DFT results

With harmonic transition-state theory on r2SCAN+rVV10//rev-vdW-DF2, we obtain for the surface reaction CHC_ads → C2_ads + H_ads on Mo(110) with 14.3 × 10¹⁴ cm⁻² of preadsorbed O (1.12 nm² cell) (remark: the same calculation in rev-vdW-DF2 missed its lab check on clean surfaces' barriers; the surface itself rearranges; the layer rearranges into a higher form than its reference, and a lower one may exist; an adsorbed atom has sunk below the surface; the search may have missed a lower arrangement of the layer; no saddle, and the path may rise further) a log10 of the backward rate constant in s⁻¹ (300 °C, per site at unit coverages) of -1.9.